Task: estimate the DFT (LDA) result for ordered KBr0.25Cl0.25I0.5 (P2_1/m) (SL with (m, n) = (2, 2)).
Answer: cell volume per atom 34.4 Å³ per atom

Q: What does PET-MAD-S 1.6 (machine-learned potential) give for HfTiSiGe (Pmmm) (1 + 1 superlattice)?
A: The cell volume per atom is 16.6 Å³ per atom.

Task: estimate the DFT-PBEsol result for Fe4MnPd2Pt (Pmmm) (SL with (m, n) = (2, 2)).
Answer: cell volume per atom 12.8 Å³ per atom

Q: What does MACE-MPA-0 (machine-learned potential) give for ordered Sn0.5Ge0.25Si0.25O2 (I-4)?
A: The cell volume per atom is 10.4 Å³ per atom.

Q: What does DFT (LDA) give for N4Nb2TaV (Pmm2) (SL with (m, n) = (2, 2))?
A: The cell volume per atom is 9.9 Å³ per atom.

Task: estimate the PET-OMat-S+D3(BJ) (machine-learned potential) result for LaO3Y (P-3m1) (SL with (m, n) = (2, 2)).
Answer: cell volume per atom 14.8 Å³ per atom

Q: What does PET-MAD-S 1.6 (machine-learned potential) give for N2NbSeY (P-6m2)?
A: The cell volume per atom is 15.7 Å³ per atom.

Q: What does rev-vdW-DF2 give for PbS2Sn (P2_1/m) (SL with (m, n) = (4, 4))?
A: The cell volume per atom is 25.6 Å³ per atom.

Task: estimate the DFT-r2SCAN result for Sn2Pb2Se2TeS (P4/mmm) (2 + 2 superlattice).
Answer: cell volume per atom 29.1 Å³ per atom

Task: estimate the DFT-PBEsol result for ordered Sn0.5Ge0.5Se0.25S0.25Te0.5 (P4mm) (SL with (m, n) = (1, 1)).
Answer: cell volume per atom 26.4 Å³ per atom

Q: What does DFT-PBEsol give for ordered InP0.5Sb0.5 (P-4m2)?
A: The cell volume per atom is 29.8 Å³ per atom.

Task: estimate the PET-MAD-S 1.6 (machine-learned potential) result for ordered Cd0.5Hg0.5S (Pca2_1) (SL with (m, n) = (2, 2)).
Answer: cell volume per atom 25.8 Å³ per atom

Task: estimate the DFT-PBE result for TiW2 (Fmmm).
Answer: cell volume per atom 16.3 Å³ per atom

Q: What does SevenNet-l3i5 (machine-learned potential) give for GeHfO8Zr2 (P1) (SL with (m, n) = (2, 2))?
A: The cell volume per atom is 11.6 Å³ per atom.

Q: What does SevenNet-0+D3(BJ) (machine-learned potential) give for CaCd2Cl8Mg (P2_1/m) (SL with (m, n) = (2, 2))?
A: The cell volume per atom is 24.9 Å³ per atom.

Q: What does EAM (force field) give for MoTaW6 (R-3m) (SL with (m, n) = (1, 1))?
A: The cell volume per atom is 16.1 Å³ per atom.